Calculated properties

CSc$_2$Sn MAX phase; r2SCAN; L* value: 78; CIELAB a* (+ red, − green): -1; CIELAB b* (+ yellow, − blue): 10; C* value in CIELAB color space: 10
AgCa$_2$Zn$_3$ (space group Fmmm, #69); r2SCAN; L* value: 86; CIELAB a* (+ red, − green): 1; CIELAB b* (+ yellow, − blue): -4; C* value in CIELAB color space: 4
Ac$_2$PtZn$_3$ (space group Pmm2, #25); r2SCAN; L* value: 86; CIELAB a* (+ red, − green): -5; CIELAB b* (+ yellow, − blue): 24; C* value in CIELAB color space: 24
ZrPd4As2 (space group P42/mnm); r2SCAN; L* value: 76; CIELAB a* (+ red, − green): 4; CIELAB b* (+ yellow, − blue): 4; C* value in CIELAB color space: 5
Al$_2$Cu$_4$Zr$_3$ (space group C2/m, #12); r2SCAN; L* value: 75; CIELAB a* (+ red, − green): 4; CIELAB b* (+ yellow, − blue): 3; C* value in CIELAB color space: 5
Ba$_2$PPd$_6$Pt (space group C2/m, #12); r2SCAN; L* value: 77; CIELAB a* (+ red, − green): -1; CIELAB b* (+ yellow, − blue): 1; C* value in CIELAB color space: 2
HfP$_2$Pd$_7$ (space group I4/mmm, #139); r2SCAN; L* value: 78; CIELAB a* (+ red, − green): 1; CIELAB b* (+ yellow, − blue): 0.00; C* value in CIELAB color space: 1
Sr2Au3Sn (space group Imm2); r2SCAN; L* value: 76; CIELAB a* (+ red, − green): -2; CIELAB b* (+ yellow, − blue): 1; C* value in CIELAB color space: 3
Co$_2$SbTe$_2$ (space group P6$_3$/mmc, #194); r2SCAN+rVV10; L* value: 73; CIELAB a* (+ red, − green): 4; CIELAB b* (+ yellow, − blue): -3; C* value in CIELAB color space: 5
In$_6$RhSb$_2$ (space group P$\bar{6}$2m, #189); r2SCAN+rVV10; L* value: 86; CIELAB a* (+ red, − green): -1; CIELAB b* (+ yellow, − blue): 3; C* value in CIELAB color space: 3
Al$_3$AuLa$_3$ (space group C2/m, #12); r2SCAN; L* value: 80; CIELAB a* (+ red, − green): 0.00; CIELAB b* (+ yellow, − blue): -1; C* value in CIELAB color space: 1
κ-Mo$_4$PZr$_9$; r2SCAN; L* value: 81; CIELAB a* (+ red, − green): -1; CIELAB b* (+ yellow, − blue): 2; C* value in CIELAB color space: 2
VRh6Al (space group P4/mmm); r2SCAN; L* value: 89; CIELAB a* (+ red, − green): -1; CIELAB b* (+ yellow, − blue): 1; C* value in CIELAB color space: 1
AuRhZn$_2$ (space group I4/mmm, #139); r2SCAN; L* value: 77; CIELAB a* (+ red, − green): 3; CIELAB b* (+ yellow, − blue): 8; C* value in CIELAB color space: 9
AgAuHfZn (space group F$\bar{4}$3m, #216); r2SCAN; L* value: 71; CIELAB a* (+ red, − green): 11; CIELAB b* (+ yellow, − blue): 2; C* value in CIELAB color space: 11
La$_2$PdPtSi$_4$ (space group Amm2, #38); r2SCAN; L* value: 75; CIELAB a* (+ red, − green): 2; CIELAB b* (+ yellow, − blue): 4; C* value in CIELAB color space: 5
NiRh$_2$Ta$_2$ (space group Cmc2$_1$, #36); r2SCAN; L* value: 75; CIELAB a* (+ red, − green): 1; CIELAB b* (+ yellow, − blue): -4; C* value in CIELAB color space: 4
AlTi$_9$Zn$_2$ (space group P4/mmm, #123); r2SCAN; L* value: 79; CIELAB a* (+ red, − green): 2; CIELAB b* (+ yellow, − blue): 3; C* value in CIELAB color space: 3
Mg6NiPd5 (space group Cmmm); r2SCAN; L* value: 84; CIELAB a* (+ red, − green): -1; CIELAB b* (+ yellow, − blue): 10; C* value in CIELAB color space: 10
Au$_8$GaY$_2$ (space group Immm, #71); r2SCAN; L* value: 84; CIELAB a* (+ red, − green): -1; CIELAB b* (+ yellow, − blue): 6; C* value in CIELAB color space: 6
S$_4$TaTi (space group C2/m, #12); r2SCAN+rVV10; L* value: 68; CIELAB a* (+ red, − green): -4; CIELAB b* (+ yellow, − blue): 16; C* value in CIELAB color space: 16
LaNiY (space group P2$_1$/m, #11); r2SCAN; L* value: 78; CIELAB a* (+ red, − green): 0.00; CIELAB b* (+ yellow, − blue): 3; C* value in CIELAB color space: 3
ThScZn2Ga2 (space group P-3m1); r2SCAN; L* value: 79; CIELAB a* (+ red, − green): 1; CIELAB b* (+ yellow, − blue): 5; C* value in CIELAB color space: 5
AgAuMg$_4$Pt$_2$ (space group R$\bar{3}$m, #166); r2SCAN; L* value: 89; CIELAB a* (+ red, − green): -3; CIELAB b* (+ yellow, − blue): 2; C* value in CIELAB color space: 3
Sr2Cu3P4 (space group Ibam); r2SCAN; L* value: 67; CIELAB a* (+ red, − green): -1; CIELAB b* (+ yellow, − blue): -5; C* value in CIELAB color space: 5
Rh$_5$V$_2$W (space group Pbam, #55); r2SCAN; L* value: 86; CIELAB a* (+ red, − green): 0.00; CIELAB b* (+ yellow, − blue): 1; C* value in CIELAB color space: 1
Au$_2$MgY$_2$ (space group P4/mbm, #127); r2SCAN; L* value: 78; CIELAB a* (+ red, − green): 2; CIELAB b* (+ yellow, − blue): 0.00; C* value in CIELAB color space: 2
Am2ZrTiO6 (space group I4/m); r2SCAN+U; L* value: 52; CIELAB a* (+ red, − green): -9; CIELAB b* (+ yellow, − blue): 1; C* value in CIELAB color space: 9
B$_2$CNi$_2$Y (space group I4/mmm, #139); r2SCAN; L* value: 76; CIELAB a* (+ red, − green): 4; CIELAB b* (+ yellow, − blue): -2; C* value in CIELAB color space: 4
AsCa$_2$Pd$_3$ (space group R$\bar{3}$m, #166); r2SCAN; L* value: 80; CIELAB a* (+ red, − green): -1; CIELAB b* (+ yellow, − blue): 2; C* value in CIELAB color space: 2
Co$_2$HfMg (space group P4/mmm, #123); r2SCAN; L* value: 78; CIELAB a* (+ red, − green): 0.00; CIELAB b* (+ yellow, − blue): 1; C* value in CIELAB color space: 1
LaNiPtGa2 (space group P4/nmm); r2SCAN; L* value: 78; CIELAB a* (+ red, − green): -2; CIELAB b* (+ yellow, − blue): 6; C* value in CIELAB color space: 6